CoAgSb2 (10-10) surface (P-3m1), 7.0 Å thick by LDA -> surface energy 0.97 J/m²
TiAl2 (001) surface (I41/amd), 6.1 Å thick by EAM (force field) -> surface energy 1.08 J/m²
sinoite (Si2N2O), (010) slab, 5.5 Å thick by MACE-MPA-0 (machine-learned potential) -> surface energy 1.93 J/m²
InAl2As2Sb (100) surface (Imm2), 8.4 Å thick by LDA (remark: doubtful: it includes the strain energy of another functional's geometry) -> surface energy 0.73 J/m²
w-BN (10-10) surface, 4.4 Å thick by PET-OMat-S (machine-learned potential) -> surface energy -0.39 J/m²
ferroelectric LiNbO3 (11-20) surface (R3c), 5.1 Å thick by PBEsol (remark: doubtful: it includes the strain energy of another functional's geometry) -> surface energy 1.00 J/m²
ZnHgSTe (R3m), (11-20) surface, 8.6 Å film by MACE-MPA-0 (machine-learned potential) -> surface energy 0.16 J/m²
InBi (100) surface (P4/nmm), 14.7 Å thick by PW91 (remark: doubtful: it includes the strain energy of another functional's geometry) -> surface energy 0.38 J/m²